Calculated properties

Crystal	System	Method	Remark	Result
phosphosilicate glass with one P to eight Si (modelled as Si32P4O74)	one Ar atom	PBE0-D3(BJ) on r2SCAN+rVV10 geometries	not checked against measurements; the glass is a bond-switching model	median permeation barrier over 5 cells (highest point on the lowest-barrier path through the glass, relative to the free gas) 1.08 eV; median percolation barrier for diffusion through 5 glass cells, each measured from its deepest site 1.31 eV
amorphous SiCN:H dielectric whose H atomic fraction is 39% (represented by Si₃₆N₂₂C₂₈H₅₄)	one triplet O2 molecule, at one cell's bottleneck, in a ring of 12 Si, 5 C and 7 N atoms, centred 1.47 Å from the nearest atom of the undisturbed glass, closest contact O to H 2.00 Å	PBE0-D3(BJ) on r2SCAN+rVV10 geometries	not checked against measurements; the glass is a bond-switching model; the search can miss sites where the gas takes an electron or reacts	bottleneck energy of the easiest permeation path through the glass, relative to the permeant in vacuum 1.15 eV; activation energy for diffusion, from the most stable site to the top of the easiest path through the glass 1.38 eV
fluorinated silicate glass (SiOF) containing 7 at.% F (Si₃₆F₈O₆₈ cell)	one HCl molecule, at one cell's bottleneck, in a ring of 11 Si and 11 O atoms, centred 1.74 Å from the nearest atom of the undisturbed glass, closest contact H to O 1.82 Å	rev-vdW-DF2 on r2SCAN+rVV10 geometries	not checked against measurements; the glass is a bond-switching model	bottleneck energy of the easiest permeation path through the glass, relative to the permeant in vacuum 1.11 eV; activation energy for diffusion, from the most stable site to the top of the easiest path through the glass 1.47 eV
hybrid organosilica glass (SiCOH) with CH₂ substituted for one in four bridging oxygens (simulation cell Si₃₂C₁₆O₄₈H₃₂)	one H2 molecule, at one cell's bottleneck, in a ring of 9 Si, 3 C and 6 O atoms, centred 1.06 Å from the nearest atom of the undisturbed glass, closest contact H to H 1.94 Å	rev-vdW-DF2 on r2SCAN+rVV10 geometries	not checked against measurements; the glass is a bond-switching model	bottleneck energy of the easiest permeation path through the glass, relative to the permeant in vacuum 0.44 eV; activation energy for diffusion, from the most stable site to the top of the easiest path through the glass 0.56 eV
SiN:H (amorphous, H content 20 at.%, model Si₄₄N₆₂H₂₆)	one N2 molecule, at one cell's bottleneck, in a ring of 9 Si and 9 N atoms, centred 1.68 Å from the nearest atom of the undisturbed glass, closest contact N to H 2.06 Å	rev-vdW-DF2 on r2SCAN+rVV10 geometries	not checked against measurements; the glass is a bond-switching model; for the intact gas, which may also react with the glass	bottleneck energy of the easiest permeation path through the glass, relative to the permeant in vacuum 1.36 eV; activation energy for diffusion, from the most stable site to the top of the easiest path through the glass 1.74 eV
low-density non-crystalline SiO₂	one CH4 molecule, at one cell's bottleneck, in a ring of 10 Si and 10 O atoms, centred 2.79 Å from the nearest atom of the undisturbed glass, closest contact H to O 2.42 Å	r2SCAN+rVV10	not checked against measurements; the glass is a bond-switching model	bottleneck energy of the easiest permeation path through the glass, relative to the permeant in vacuum -0.01 eV; activation energy for diffusion, from the most stable site to the top of the easiest path through the glass 0.28 eV; ZPVE contribution to the permeation energy barrier 0.06 eV
hydrogenated amorphous silicon carbonitride (SiCN:H) with 21% H (modelled as Si46N32C26H28)	one Kr atom	PBE0-D3(BJ) on r2SCAN+rVV10 geometries	not checked against measurements; the glass is a bond-switching model	median permeation barrier over 5 cells (highest point on the lowest-barrier path through the glass, relative to the free gas) 3.23 eV
a-SiOCN containing 11 at.% H (Si₄₀O₄₀N₁₈C₁₀H₁₄ cell)	one Kr atom, at one cell's bottleneck, in a ring of 9 Si, 2 C, 4 N and 3 O atoms, centred 1.82 Å from the nearest atom of the undisturbed glass, closest contact Kr to H 2.44 Å	rev-vdW-DF2 on r2SCAN+rVV10 geometries	not checked against measurements; the glass is a bond-switching model	bottleneck energy of the easiest permeation path through the glass, relative to the permeant in vacuum 1.83 eV; activation energy for diffusion, from the most stable site to the top of the easiest path through the glass 2.17 eV
a-SiC:H (42 at.% H, Si₄₀C₄₄H₆₀)	one Ne atom, at one cell's bottleneck, centred 1.71 Å from the nearest atom of the undisturbed glass, closest contact Ne to H 1.93 Å	r2SCAN on r2SCAN+rVV10 geometries	not checked against measurements; the glass is a bond-switching model	bottleneck energy of the easiest permeation path through the glass, relative to the permeant in vacuum 0.56 eV; activation energy for diffusion, from the most stable site to the top of the easiest path through the glass 0.55 eV
amorphous SiO2 with one OH group to six Si (modelled as Si36O75H6)	one Kr atom, at one cell's bottleneck, in a ring of 9 Si and 9 O atoms, centred 2.09 Å from the nearest atom of the undisturbed glass, closest contact Kr to O 2.74 Å	r2SCAN on r2SCAN+rVV10 geometries	not checked against measurements; the glass is a bond-switching model	bottleneck energy of the easiest permeation path through the glass, relative to the permeant in vacuum 2.11 eV; activation energy for diffusion, from the most stable site to the top of the easiest path through the glass 2.07 eV
amorphous HfO2	one N2 molecule, at one cell's bottleneck, centred 1.59 Å from the nearest atom of the undisturbed glass, closest contact N to Hf 2.22 Å	rev-vdW-DF2 on r2SCAN+rVV10 geometries	not checked against measurements; a learned potential made the glass; bonds of the glass change; for the intact gas, which may also react with the glass; the gas only turns or shifts at the saddle; a lower path may be missing	bottleneck energy of the easiest permeation path through the glass, relative to the permeant in vacuum 4.84 eV; activation energy for diffusion, from the most stable site to the top of the easiest path through the glass 3.58 eV
amorphous Si4O5N2	one CO molecule	r2SCAN on r2SCAN+rVV10 geometries	not checked against measurements; a learned potential made the glass; for the intact gas, which may also react with the glass	median permeation barrier over 5 cells (highest point on the lowest-barrier path through the glass, relative to the free gas) 1.84 eV